Within r2SCAN+rVV10, non-crystalline 73Nb2O5–27Bi2O3 (mol%) (remark: a learned potential made the glass) is found to have a mean Born charge (Bi) of 4.63 e, a mean Born charge (Nb) of 6.02 e and a mean Born charge (O) of -2.54 e. Within r2SCAN+rVV10, non-crystalline Ge39Se53S8 (remark: a learned potential made the glass) is found to have a mean Born charge (Ge) of 2.33 e, a mean Born charge (S) of -1.74 e and a mean Born charge (Se) of -1.45 e. non-crystalline 69.8SiO2–18.3Al2O3–11.8CaO (mol%) was studied in r2SCAN+rVV10 (remark: a learned potential made the glass), where its mean Born charge (Al) equals 2.66 e, its mean Born charge (Ca) equals 2.33 e, its mean Born charge (O) equals -1.65 e and its mean Born charge (Si) equals 3.10 e. Within r2SCAN+rVV10, non-crystalline Si29As27Ge9Se35 (remark: a learned potential made the glass) is found to have a mean Born charge (As) of -0.52 e, a mean Born charge (Ge) of 1.72 e, a mean Born charge (Se) of -1.45 e and a mean Born charge (Si) of 1.72 e. non-crystalline 23.5La2O3–40.7TiO2–35.8ZrO2 (mol%) was studied in r2SCAN+rVV10 (remark: a learned potential made the glass), where its mean Born charge (La) equals 4.30 e, its mean Born charge (O) equals -2.55 e, its mean Born charge (Ti) equals 4.57 e and its mean Born charge (Zr) equals 5.10 e. non-crystalline 24.7Li2O–75.3B2O3 (mol%) was studied in r2SCAN+rVV10 (remark: a learned potential made the glass), where its mean Born charge (B) equals 2.24 e, its mean Born charge (Li) equals 1.08 e and its mean Born charge (O) equals -1.56 e. non-crystalline Si31As19Se37Te13 was studied in r2SCAN+rVV10 (remark: a learned potential made the glass), where its mean Born charge (As) equals -0.01 e, its mean Born charge (Se) equals -1.31 e, its mean Born charge (Si) equals 1.90 e and its mean Born charge (Te) equals -0.75 e. non-crystalline Ga27Si19Sb8Te46 was studied in r2SCAN+rVV10 (remark: a learned potential made the glass), where its mean Born charge (Ga) equals 2.21 e, its mean Born charge (Sb) equals 1.07 e, its mean Born charge (Si) equals 0.54 e and its mean Born charge (Te) equals -1.71 e. Within r2SCAN+rVV10, non-crystalline Sn15Se85 (remark: a learned potential made the glass) is found to have a mean Born charge (Se) of -0.50 e and a mean Born charge (Sn) of 2.82 e. Within r2SCAN+rVV10, non-crystalline Si0.75Al0.16B0.09O0.662N0.809 (remark: a learned potential made the glass) is found to have a mean Born charge (Al) of 2.77 e, a mean Born charge (B) of 2.12 e, a mean Born charge (N) of -2.21 e, a mean Born charge (O) of -1.89 e and a mean Born charge (Si) of 3.21 e. Within r2SCAN+rVV10, amorphous Ge33Se53Te14 (remark: a learned potential made the glass) is found to have a mean Born charge (Ge) of 2.33 e, a mean Born charge (Se) of -1.37 e and a mean Born charge (Te) of -0.28 e. Within r2SCAN+rVV10, non-crystalline 51SiO2–49MgO (mol%) (remark: a learned potential made the glass) is found to have a mean Born charge (Mg) of 2.03 e, a mean Born charge (O) of -1.69 e and a mean Born charge (Si) of 3.05 e. Within r2SCAN+rVV10, non-crystalline Si0.7Al0.3O0.457N0.928 (remark: a learned potential made the glass) is found to have a mean Born charge (Al) of 2.76 e, a mean Born charge (N) of -2.33 e, a mean Born charge (O) of -1.99 e and a mean Born charge (Si) of 3.23 e. Within r2SCAN+rVV10, non-crystalline Ge26Ag7Se45Te22 (remark: a learned potential made the glass) is found to have a mean Born charge (Ag) of 0.90 e, a mean Born charge (Ge) of 2.37 e, a mean Born charge (Se) of -1.49 e and a mean Born charge (Te) of -0.06 e. non-crystalline 73.6SnO2–22.8ZnO–3.6Ga2O3 (mol%) was studied in r2SCAN+rVV10 (remark: a learned potential made the glass), where its mean Born charge (Ga) equals 3.05 e, its mean Born charge (O) equals -2.06 e, its mean Born charge (Sn) equals 4.07 e and its mean Born charge (Zn) equals 2.24 e. Within r2SCAN+rVV10, non-crystalline 79Al2O3–21Y2O3 (mol%) (remark: a learned potential made the glass) is found to have a mean Born charge (Al) of 2.73 e, a mean Born charge (O) of -1.94 e and a mean Born charge (Y) of 3.60 e. non-crystalline 82ZnO–9.3In2O3–8.7SnO2 (mol%) was studied in r2SCAN+rVV10 (remark: a learned potential made the glass), where its mean Born charge (In) equals 3.15 e, its mean Born charge (O) equals -2.09 e, its mean Born charge (Sn) equals 3.85 e and its mean Born charge (Zn) equals 2.12 e. Within r2SCAN+rVV10, non-crystalline 68.6SiO2–14.2Al2O3–13SrO–4.1B2O3 (mol%) (remark: a learned potential made the glass) is found to have a mean Born charge (Al) of 2.66 e, a mean Born charge (B) of 2.06 e, a mean Born charge (O) of -1.65 e, a mean Born charge (Si) of 3.15 e and a mean Born charge (Sr) of 2.43 e. non-crystalline 40.8In2O3–35.2SiO2–23.9MgO (mol%) was studied in r2SCAN+rVV10 (remark: a learned potential made the glass), where its mean Born charge (In) equals 3.22 e, its mean Born charge (Mg) equals 2.09 e, its mean Born charge (O) equals -1.95 e and its mean Born charge (Si) equals 3.18 e. Within r2SCAN+rVV10, non-crystalline 60.1HfO2–30.1SrO–3.6Al2O3–6.2ZrO2 (mol%) (remark: a learned potential made the glass) is found to have a mean Born charge (Al) of 2.76 e, a mean Born charge (Hf) of 4.65 e, a mean Born charge (O) of -2.34 e, a mean Born charge (Sr) of 2.56 e and a mean Born charge (Zr) of 4.82 e. Within r2SCAN+rVV10, non-crystalline 47.4ZnO–37SnO2–15.6Ga2O3 (mol%) (remark: a learned potential made the glass) is found to have a mean Born charge (Ga) of 2.97 e, a mean Born charge (O) of -2.02 e, a mean Born charge (Sn) of 3.90 e and a mean Born charge (Zn) of 2.17 e. Within r2SCAN+rVV10, non-crystalline 53.8La2O3–46.2HfO2 (mol%) (remark: a learned potential made the glass) is found to have a mean Born charge (Hf) of 4.74 e, a mean Born charge (La) of 4.12 e and a mean Born charge (O) of -2.61 e. non-crystalline 37.9Ta2O5–48.5TiO2–13.6Bi2O3 (mol%) was studied in r2SCAN+rVV10 (remark: a learned potential made the glass), where its mean Born charge (Bi) equals 4.56 e, its mean Born charge (O) equals -2.63 e, its mean Born charge (Ta) equals 6.38 e and its mean Born charge (Ti) equals 5.06 e. non-crystalline 77.7HfO2–9.3SiO2–9.3ZrO2–3.6Ta2O5 (mol%) was studied in r2SCAN+rVV10 (remark: a learned potential made the glass), where its mean Born charge (Hf) equals 5.03 e, its mean Born charge (O) equals -2.44 e, its mean Born charge (Si) equals 3.66 e, its mean Born charge (Ta) equals 5.96 e and its mean Born charge (Zr) equals 5.07 e.